Simulation summary

Formula & Space group & Case & Theory & Adsorption energy of intact H$_{2}$ (r²SCAN) [eV] \\
\hline
Y4HfN5 & I4/m & (001) surface & DFT-r2SCAN & -0.10 \\
Pd4InAl & P21/m & (001) surface & DFT-r2SCAN & -0.13 \\